compound  symmetry  functional  calculated smallest direct gap [eV]  directionally averaged hole effective mass (harmonic mean) [mₑ]
NaKAuP  Ama2  HSE  1.498  0.713